DFT results

We ran r²SCAN+U on BaMnV2O8 [P-3] and found that its nearest-neighbour V–O distance is 1.65 angstrom, its nearest-neighbour Mn–O distance is 1.88 angstrom and its nearest-neighbour Ba–O distance is 2.91 angstrom. We ran r2SCAN meta-GGA on YAuOTe [P4/nmm] and found that its nearest-neighbour Y–O distance is 2.27 angstrom, its shortest Au–Au bond length is 2.83 angstrom and its nearest-neighbour Au–Te distance is 2.94 angstrom. When CeUO4 [R-3m] is calculated with r²SCAN+U, the nearest-neighbour U–O distance is 2.15 angstrom and the nearest-neighbour Ce–O distance is 2.45 angstrom. When Nb6Cr7 [R-3m] is calculated with r2SCAN meta-GGA, the shortest Cr–Cr bond length is 2.44 angstrom and the shortest Nb–Nb bond length is 2.59 angstrom. We ran r2SCAN meta-GGA on Sr2ScPd4Sb3 [P-4m2] and found that its nearest-neighbour Pd–Sb distance is 2.65 angstrom, its nearest-neighbour Sc–Pd distance is 2.73 angstrom and its nearest-neighbour Sr–Sb distance is 3.40 angstrom. We ran r²SCAN+rVV10 on Cu2NiTe3 [P21/m] and found that its nearest-neighbour Ni–Te distance is 2.47 angstrom and its nearest-neighbour Cu–Te distance is 2.55 angstrom. When VMoP [Pnma] is calculated with r2SCAN meta-GGA, the nearest-neighbour V–P distance is 2.32 angstrom and the nearest-neighbour Mo–P distance is 2.50 angstrom. We ran r²SCAN+rVV10 on C6H8O5 [P2/c] and found that its nearest-neighbour H–O distance is 0.98 angstrom, its nearest-neighbour C–H distance is 1.08 angstrom and its nearest-neighbour C–O distance is 1.37 angstrom. We ran r2SCAN meta-GGA on Fe14IrGe [Cmmm] and found that its shortest Fe–Fe bond length is 2.45 angstrom, its nearest-neighbour Fe–Ge distance is 2.51 angstrom and its nearest-neighbour Fe–Ir distance is 2.51 angstrom. We ran r2SCAN meta-GGA on ScZrCd6 [P-6m2] and found that its shortest Cd–Cd bond length is 3.04 angstrom, its nearest-neighbour Sc–Cd distance is 3.04 angstrom and its nearest-neighbour Zr–Cd distance is 3.04 angstrom. We ran r²SCAN+rVV10 on CuBr2 [C2/m] and found that its nearest-neighbour Cu–Br distance is 2.40 angstrom. When Cs2N2Te [R-3m] is calculated with r²SCAN+rVV10, the shortest N–N bond length is 1.10 angstrom, the nearest-neighbour Cs–N distance is 3.36 angstrom and the nearest-neighbour Cs–Te distance is 3.82 angstrom. We ran r2SCAN meta-GGA on La2Zn4AlGe3 [P-4m2] and found that its nearest-neighbour Zn–Ge distance is 2.46 angstrom, its nearest-neighbour Zn–Al distance is 2.57 angstrom and its nearest-neighbour La–Ge distance is 3.31 angstrom. When CaCu2Ge [P63/mmc] is calculated with r2SCAN meta-GGA, the nearest-neighbour Cu–Ge distance is 2.44 angstrom and the nearest-neighbour Ca–Cu distance is 2.93 angstrom. When KAg5F8 [P1] is calculated with r2SCAN meta-GGA, the nearest-neighbour Ag–F distance is 2.11 angstrom and the nearest-neighbour K–F distance is 2.61 angstrom. When Ba7Mg [Fm-3m] is calculated with r2SCAN meta-GGA, the shortest Ba–Ba bond length is 4.38 angstrom and the nearest-neighbour Ba–Mg distance is 4.38 angstrom. When C9H18N2O3S [P-1] is calculated with r²SCAN+rVV10, the nearest-neighbour C–H distance is 1.08 angstrom, the nearest-neighbour C–N distance is 1.33 angstrom and the nearest-neighbour O–S distance is 1.46 angstrom. We ran r²SCAN+U+rVV10 on Tl2MnSnI6 [R3] and found that its nearest-neighbour Mn–I distance is 2.89 angstrom, its nearest-neighbour Sn–I distance is 3.11 angstrom and its nearest-neighbour Tl–I distance is 3.47 angstrom. When BaAgInBi2 [I-4m2] is calculated with r²SCAN+rVV10, the nearest-neighbour Ag–Bi distance is 3.00 angstrom, the nearest-neighbour In–Bi distance is 3.00 angstrom and the nearest-neighbour Ba–Bi distance is 3.71 angstrom. When C14H8Cl2FeN5S2 [P-1] is calculated with r²SCAN+rVV10, the nearest-neighbour C–H distance is 1.08 angstrom, the nearest-neighbour C–N distance is 1.30 angstrom, the shortest C–C bond length is 1.36 angstrom, the nearest-neighbour C–S distance is 1.71 angstrom, the nearest-neighbour Fe–N distance is 2.03 angstrom and the nearest-neighbour Fe–Cl distance is 2.22 angstrom. We ran r²SCAN+rVV10 on Tl2HgCl3F [Immm] and found that its nearest-neighbour Hg–F distance is 2.25 angstrom, its nearest-neighbour Hg–Cl distance is 2.59 angstrom and its nearest-neighbour Tl–Cl distance is 3.09 angstrom. We ran r²SCAN+U on CsMn4O8 [C2/m] and found that its nearest-neighbour Mn–O distance is 1.88 angstrom and its nearest-neighbour Cs–O distance is 3.08 angstrom. When La4InSn3 [Pmm2] is calculated with r2SCAN meta-GGA, the nearest-neighbour In–Sn distance is 2.95 angstrom, the shortest Sn–Sn bond length is 3.03 angstrom and the nearest-neighbour La–Sn distance is 3.33 angstrom. We ran r2SCAN meta-GGA on CaAgAu2Zn4 [R-3m] and found that its nearest-neighbour Au–Zn distance is 2.55 angstrom, its nearest-neighbour Ag–Zn distance is 2.60 angstrom and its nearest-neighbour Ca–Zn distance is 3.13 angstrom. When Ti11Co4Pt9 [P2/m] is calculated with r2SCAN meta-GGA, the nearest-neighbour Ti–Co distance is 2.39 angstrom, the nearest-neighbour Ti–Pt distance is 2.65 angstrom and the nearest-neighbour Co–Pt distance is 2.69 angstrom. When Tl3TbAc2Te6 [C2/m] is calculated with r²SCAN+rVV10, the nearest-neighbour Tb–Te distance is 3.12 angstrom, the nearest-neighbour Ac–Te distance is 3.31 angstrom and the nearest-neighbour Tl–Te distance is 3.43 angstrom. We ran r²SCAN+rVV10 on Rb2AuBi [Cmcm] and found that its nearest-neighbour Au–Bi distance is 2.74 angstrom and its nearest-neighbour Rb–Au distance is 3.57 angstrom. When Sr8Sn2Ge [C2/m] is calculated with r2SCAN meta-GGA, the nearest-neighbour Sr–Ge distance is 3.28 angstrom and the nearest-neighbour Sr–Sn distance is 3.43 angstrom. We ran r²SCAN+U on Bi4Cu3V2O14 [P-1] and found that its nearest-neighbour V–O distance is 1.70 angstrom, its nearest-neighbour Cu–O distance is 1.92 angstrom and its nearest-neighbour Bi–O distance is 2.23 angstrom. We ran r²SCAN+U+rVV10 on Ag3CrCl7 [Cm] and found that its nearest-neighbour Cr–Cl distance is 2.30 angstrom and its nearest-neighbour Ag–Cl distance is 2.48 angstrom. We ran r2SCAN meta-GGA on CaScZrIr2 [I-4m2] and found that its shortest Ir–Ir bond length is 2.56 angstrom, its nearest-neighbour Sc–Ir distance is 2.69 angstrom, its nearest-neighbour Zr–Ir distance is 2.69 angstrom and its nearest-neighbour Ca–Ir distance is 3.37 angstrom. We ran r²SCAN+rVV10 on C6H4N2O [P21/c] and found that its nearest-neighbour C–H distance is 1.08 angstrom, its nearest-neighbour C–N distance is 1.16 angstrom, its nearest-neighbour O–N distance is 1.28 angstrom and its shortest C–C bond length is 1.37 angstrom.